DFT results

When MgSc3Mn2 (P4/mmm) is calculated with HSE (remark: doubtful: it relaxed to a cell whose proportions differ from the given one's by over 8%), the V/N is 21.7 Å³ per atom. When orthorhombic NbMo (Amm2) is calculated with GGA-PBEsol, the bulk elastic modulus is 231 GPa.